low-density a-InGaZnO<sub>4</sub> model with ρ = 5.24 g·cm⁻³, O atom (bonded to 1 In, 1 Ga and 1 Zn; 2.73 Å from the defect) at interstitial H (charge -1; as a hydroxyl; nearest metals Ga at 2.5 Å, In at 2.6 Å, Zn at 2.8 Å, In at 3.0 Å and In at 3.1 Å)
functional: HSE06 on r2SCAN geometries
remark: such values missed their lab check; a learned potential made the glass; metals trap two of the electrons, and in HSE06 such forms are almost never as stable as charge +1
¹⁷O quadrupole coupling constant (C_Q): 6.14 MHz